{"compound": "amorphous indium gallium oxide with an atomic In:Ga ratio of 1:5", "system": "H atom (neighbours Ga at 1.58 Å (which has 4 O); nearest O at 2.56 and 2.73 Å) at an O vacancy holding two H (charge +2; as one H on metal and a hydroxyl; the missing O was bonded to 3 Ga; nearest metals Ga at 1.9 Å, Ga at 2.2 Å, Ga at 2.3 Å, In at 3.5 Å and Ga at 3.7 Å)", "method": "DFT-r2SCAN", "remark": "such values missed their lab check, which had only other elements; a learned potential made the glass", "NQCC C_Q for ²H [MHz]": 0.082, "quadrupole asymmetry parameter η": 0.06}
{"compound": "atomic F on the Al/Co-terminated CoAl(110) surface", "system": "the most weakly bound atom of an adsorbed layer of 10.3 F atoms/nm² (7 per cell), with the others left on the surface, most stable site", "method": "rev-vdW-DF2", "remark": "magnetic, but relaxed without spin; metastable, as a structure with another adatom moved lies lower", "h_F above the clean-surface top atomic plane [Å]": 1.24, "shortest d(F–Al) [Å]": 1.78, "shortest d(F–Co) [Å]": 2.21, "d(F–F) to the nearest other atom of the adlayer [Å]": 2.51, "partial charge on F from Bader analysis [e]": -0.79}
{"compound": "fluorine ingress at the (111) face of copper", "system": "2.0 × 10¹⁴ F atoms/cm², migration from the most favorable site no deeper than 2.15 Å to the most favorable one 2.15–4.3 Å deep", "method": "rev-vdW-DF2", "remark": "not checked against measurements; the saddle leads to a state with a displaced host atom; not the effective barrier, as the route passes a lower minimum that would trap the atom", "saddle-point energy relative to the initial site, ZPE not included [eV]": 0.51}
{"compound": "the Si adatom on Si-terminated C11b WSi2(101)", "system": "ideal cut, lowest-energy termination", "method": "DFT-r2SCAN", "remark": "not checked against measurements; this ideal face wouldn't be stable in equilibrium; may not be converged with the cell's size", "ΔEf^eff vs. stoichiometric bulk at 300 °C [eV]": -0.49}
{"compound": "vacuum-separated ZrO₂ (111) slab containing 6 cation planes and constructed from the non-centrosymmetric orthorhombic structure (space group Pca2_1)", "system": "polar axis c, with 1 × (OH⁻ added on the positive face and H⁺ added on the negative face), doped with 2 N for O and 1 O vacancy per 46 Å² cell, dopants in the outermost cation layer at the polarization's positive face", "method": "r2SCAN+rVV10", "remark": "this method missed its lab check; includes a lasting rearrangement of the host; the doped film is only metastable with the dopants in the middle", "E_seg relative to the film center (negative favors segregation) [eV per N]": -0.958}
{"compound": "O vacancy near the o-HfO₂(100)/a-Al₂O₃ interface", "system": "0.7 Å into the amorphous Al2O3 from interface 1, total charge 0, reaction: the O vacancy + H2 → 2 H on its cations", "method": "DFT-HSE06", "remark": "one path at one site in one model; may include a change elsewhere in the stack; not checked against measurements", "ΔEFS vs. neutral site + H₂(g) [eV]": -1.12}
{"compound": "ordered Ga₀.₇₅Al₀.₂₅P", "space_group": "P-43m, #215", "system": "tantalum interstitial (Taᵢ), ordered phase of the alloy, optimal growth conditions for incorporation, Ta chemical potential -1 eV relative to its elemental reference", "method": "r2SCAN with HSE06 band edges", "remark": "a lower state may be missing; the defect may not keep this charge in a larger cell; an unsure finite-size correction; not checked against measurements", "energy of formation for net charge +5 with the electron chemical potential at the VBM [eV]": 3.18}
{"compound": "zinc-blende GaP", "space_group": "F-43m", "system": "Cl on P's site, neutral, Cl relaxed off the site, 1e20 defects/cm³", "method": "PBEsol (partly with r2SCAN force constants) + T-matrix and Boltzmann transport", "remark": "the same calculation in r2SCAN missed its lab check; rough, as an atom is too loosely held to be harmonic", "lattice thermal conductivity κL at 300 K in the mass-only approximation for defect scattering [W/m·K]": 96.3, "LTC at 300 K with the defect modelled solely by changes in interatomic force constants [W/m·K]": 22.7}
{"compound": "dissociation step *CNH₂ → *NH₂ + *C on the Al-terminated (100) facet of NiAl", "method": "harmonic transition-state theory on r2SCAN+rVV10//rev-vdW-DF2", "remark": "the same calculation in rev-vdW-DF2 missed its lab check on barriers", "log10 of the forward rate constant in s⁻¹ at 200 °C": 8.4, "log10 of the forward rate constant in s⁻¹ at 300 °C": 9.3, "log10 of the forward rate constant in s⁻¹ at 400 °C": 9.9, "log10 of the site-normalized backward rate constant in s⁻¹ at unit coverages, 300 °C": -10.7}
{"compound": "H loss from SiHCl₃* to give SiCl₃* and H* on the Si-terminated (10-12) facet of NbSi₂ already carrying 5.2 I adatoms per nm²", "system": "1.53 nm² of surface per periodic cell", "method": "rev-vdW-DF2", "remark": "this method missed its lab check on clean surfaces' barriers; the surface itself rearranges", "activation energy from the adsorbed reactant [eV]": 0.89}
{"compound": "Ta on Ru's site in amorphous Ru50Ta50", "system": "mean over sites", "method": "DFT-r2SCAN", "remark": "this method missed its lab check; a learned potential made the glass; only 1 site gave a value; sites were chosen for an easy hop of the host's atom", "Ea(vacancy hop) − Ea(Ru self-hop), from barrier difference minus vacancy binding [eV]": -0.32}
{"compound": "gallium(III) nitride", "system": "complex of a fluorine interstitial and the gallium vacancy (Fᵢ–V_Ga), total spin moment of 1 μB in the -1 charge state and 0 μB in the -2 charge state", "method": "DFT-r2SCAN", "remark": "the spin is unsure; from an extrapolated curve; such barriers missed their lab check, and real ones can be far lower", "classical activation energy for hole capture at charge -2, from the CC diagram [eV]": 1.57}